Calculated properties

Crystal  Space group  Theory  Result
Rb₃K₃ZnF₈  R3̄m  r²SCAN  electron density of states mass 0.61 m_e; effective density of conduction states at 300 K 1.2e+19 per cm³; distance to the next conduction band 2.58 eV; hole density of states mass 43 m_e; effective density of valence states at 300 K 7e+21 per cm³; distance to the next valence band 0.00 eV
RaAl2Sb2O7  R32  r²SCAN  electron density of states mass 3.5 m_e; effective density of conduction states at 300 K 1.6e+20 per cm³; distance to the next conduction band 1.11 eV; hole mass 2.4 m_e; hole density of states mass 2.6 m_e; effective density of valence states at 300 K 1e+20 per cm³